DFT results

a 5-atom Pd cluster on CH$_{3}$-terminated Si(111), with one CH$_{3}$ per top-layer Si atom (lowest form found, unreacted with the surface) was studied in DFT (PBEsol) (remark: the same calculation in r2SCAN+rVV10 missed its lab check; may include a change of the surface itself; an atom lies within the surface; includes the cost of raising sunken adatoms to the surface; rests on an intact structure that is metastable against reacting with the surface), where its cluster binding energy per atom vs. separated adatoms on the surface (positive = bound) equals -1.38 eV and its detachment energy of one atom to an isolated adatom equals -0.07 eV.